HSE06 hybrid DFT predicts that Ca on Hf's site next to Sc on Hf's site in monoclinic HfO2 [P21/c] (remark: the host may rearrange around Ca_Hf–Sc_Hf(-1)) has a metastable trap level E_t − E_v (−1/−2) of 1.87 eV and a metastable trap depth E_c − E_t (−1/−2) of 3.81 eV.